First-principles data

Crystal & Case & Method & Remark & O 1s binding energy relative to the average for oxygen in the defect-free film [eV] \\
\hline
low-density amorphous structure of InGaZnO$_{4}$ at 5.53 grams per cubic centimetre & O atom (neighbours Zn at 1.88 Å (which has 3 O), Ga at 1.89 Å (4 O), Zn at 2.07 Å (4 O), Zn at 2.09 Å (4 O); 2.21 Å from the defect) at an O vacancy (charge +2; the missing O was bonded to 2 Ga and 3 Zn; nearest metals Zn at 2.1 Å, Ga at 2.2 Å, Zn at 2.4 Å, Zn at 2.4 Å and Ga at 2.8 Å) & HSE06 ΔSCF on r²SCAN geometries & not checked against measurements; a learned potential made the glass; includes a lasting rearrangement of the glass; without the cell's charged background, about 0.2 eV higher per unit of positive charge & 1.11 \\